{"compound": "the reaction 2 Ir(acac)(CO)2(g) + 11 AlH3(N(CH3)3)(g) → Ir2Al9(s) + 2 AlH2(acac)(g) + 11 N(CH3)3(g) + 4 CO(g) + 29/2 H2(g)", "system": "acac: acetylacetonate", "method": "ωB97M(2) with measured sublimation enthalpies and rev-vdW-DF2's formation energy of the solid", "remark": "the same calculation in ωB97M-V missed its lab check", "ΔrH(298 K) [eV]": -3.95}
{"compound": "the reaction Mo((CH3)3CN)2Cl2(g) + 1/2 CH3OH(g) → Mo(s) + 2 CH3C(CH3)NH(g) + C2H4(g) + 1/2 CO(g) + 2 HCl(g)", "method": "CCSD(T) with measured sublimation enthalpies", "ΔrH(298 K) [eV]": 2.76}